DFT-r2SCAN predicts that Hf4IrPd (P4/mcc) has a shortest Hf–Ir bond length of 2.76 Å and a first-neighbor distance r(Pd–Pd) of 2.78 Å.